Computed values

(0001) face of beta-Si3N4 carrying 6.0 NH2 sites and 6.0 NH sites per nm², band of the skeletal bend at CH bonded to two C and Ru (mixed with the bend of CH bonded to two C and Ru; skeletal bend at Ru bonded to five C and N; the higher in wavenumber of 2 such; 2 modes per cell) at the reacting site after the step N-H* + RuCp2 → N-Ru(C5H5)* + CpH, 1.5 nm² cell
functional: rev-vdW-DF2
remark: such values missed their lab check in r2SCAN+rVV10; the product may have lower forms
intensity-weighted band centre (harmonic): 796 cm^-1

diamond-cubic Ge [Fd-3m], aluminum substitutional complexed with a carbon substitutional, at the measured lattice, charge -1, C3v symmetry, local vibrational mode: the highest of 4, mainly a stretch of Al-C
functional: DFT-HSE06
harmonic mode frequency ω (64-site supercell, Brillouin zone sampled at one point): 598 cm^-1

OH-terminated α-cristobalite SiO2(101) with 4.9 single Si-OH groups per nm², band of the O-H stretch of OH bonded to Si and Zr (one mode per cell) at the reacting site before the step Zr-O-H* + Hf(NMe2)4 → Zr-O-Hf(NMe2)3* + HNMe2 (earlier: ZrCl4 binds at O-H and loses Cl as HCl, then H2O replaces the grafted group's Cl with OH, releasing HCl (three times)), 1.6 nm² cell
functional: DFT-PBEsol
remark: such values missed their lab check in r2SCAN+rVV10
harmonic frequency ω: 3548 cm^-1

hydroxylated m-HfO2(-111) with 2.3 terminal and 2.3 bridging OH groups per nm², band of the skeletal bend at Mo bonded to five F and two O (mixed with the skeletal bend at Hf bonded to F and six O; the higher in wavenumber of 2 such; one mode per cell) at the reacting site after the step O-H* + MoF6 → O-MoF5* + HF, 1.3 nm² cell
functional: DFT-PBEsol
remark: such values missed their lab check in r2SCAN+rVV10; other bonds also changed, which the equation doesn't show; the product may have lower forms; less sure, as it couples to atoms that were held
harmonic frequency ω: 361 cm^-1

uncovered (0001) face of ruthenium, band of the Ru-F stretch of F bonded to Ru and W (2 modes per cell) at the reacting site after the step WF4* → WF3* + F* (earlier: WF6 dissociates at its bond to F, then the fragment gives F to the face), 1.0 nm² cell
functional: DFT-PBEsol
remark: such values missed their lab check in r2SCAN+rVV10; the product may have lower forms
intensity-weighted band centre (harmonic): 320 cm^-1

hexagonal GaN, boron substitutional on gallium complexed with a lithium substitutional on gallium, charge -2, C1 symmetry, local vibrational mode: the 5th highest of 8 found about its light atoms, mainly a stretch of N-B, in a phonon gap
functional: DFT-r2SCAN
remark: its lab check passed, but had no case like this; further local modes may be missing
harmonic frequency ω: 486 cm^-1
mode wavenumber in the harmonic approximation (defect B as B-10 rather than B-11): 494 cm^-1
harmonic wavenumber after ¹⁴N → ¹⁵N isotope substitution at an N site 1.72 Å from the defect B atom: 482 cm^-1

amorphous InGaZnO4 with 6.9 OH/nm², band of the O-H stretch of hydrogen-bonded OH bonded to Ga and In (one mode per cell) at the reacting site before the step O-H* + O-AlCl2* → (O)2AlCl* + HCl (earlier: AlCl3 monomer binds at O-H and loses Cl as HCl), 1.2 nm² cell
functional: r2SCAN+rVV10
remark: such values missed their lab check in r2SCAN+rVV10; one small patch, and a learned potential made the glass; other bonds also changed, which the equation doesn't show
harmonic frequency ω: 3340 cm^-1
harmonic wavenumber with deuterium substituted for hydrogen: 2436 cm^-1

hydroxylated α-Al2O3(0001), with 15.3 bridging OH per nm², loss peak (mostly the umbrella of CH3 bonded to Si) in the infrared difference spectrum (after less before, reacting groups only, field normal to the surface, 20 cm-1 line width) of the step O-H* + O-SiMe2(NMe2)* → (O)2SiMe2* + HNMe2 (earlier: SiMe2(NMe2)2 binds at O-H and loses NMe2 as HNMe2), 1.4 nm² cell
functional: r2SCAN+rVV10
remark: such values missed their lab check in r2SCAN+rVV10; the product may have lower forms
harmonic frequency ω: 1246 cm^-1

clean Si(001)-(2×1) surface, band of the rock of BH2 bonded to Si and Sn (one mode per cell) at the reacting site after the step BH3(g) → BH2* + H* (at the two atoms of one dimer (bare Si and bare Sn)), 2.4 nm² cell
functional: DFT-PBEsol
remark: the product may have lower forms
harmonic frequency ω: 515 cm^-1

zinc-blende InP [F-43m], beryllium substitutional on indium complexed with antisite phosphorus on the indium sublattice, charge +1, Cs symmetry, local vibrational mode: the 3rd highest of 14 found about its light atoms
functional: HSE06 at r2SCAN's lattice
remark: further local modes may be missing; the cell may be too small
harmonic mode frequency ω (64-site supercell, Brillouin zone sampled at one point): 397 cm^-1

bare Mo(110), band of the rock of CH3 bonded to In and Mo (the higher in wavenumber of 2 such; one mode per cell) at the reacting site after the step InMe3 → InMe2* + Me*, 1.1 nm² cell
functional: r2SCAN+rVV10
remark: such values missed their lab check in r2SCAN+rVV10; the product may have lower forms
harmonic frequency ω: 608 cm^-1
harmonic wavenumber with deuterium substituted for hydrogen: 456 cm^-1

hexagonal La2O3 [P-3m1], hafnium substitutional on lanthanum complexed with a native oxygen interstitial, charge -1, C3 but nearly C3v symmetry, local vibrational mode: the 2nd highest of 4, mostly of atoms other than the defect's O
functional: HSE06 at r2SCAN's lattice
remark: its lab check passed, but had no case like this; the structure may be metastable in r2SCAN
harmonic frequency ω: 632 cm^-1